Cu [Fm-3m], Co-Cl pair (Co on Cu's site and Cl on Cu's site), 108-site supercell, 4.39 Å apart, on lattice sites 4.37 Å apart, sharing 2 host neighbours
functional: PBEsol on rescaled r²SCAN geometries
remark: the same calculation in r2SCAN missed its lab check on indium's pairs in Cu and Ag
binding energy E_b (positive values indicate an attractive interaction): 0.048 eV

one Nb atom on a substrate-free 1H-MoSe₂ single layer with an isolated Se vacancy in the upper atomic plane of Se
functional: RPBE on r²SCAN+rVV10 geometries
remark: the same calculation in r2SCAN+rVV10 missed its lab check
depth of the deepest binding site below the free-atom energy (positive if bound): 4.89 eV
most favorable site energy, adatom on the perfect sheet as reference: -3.19 eV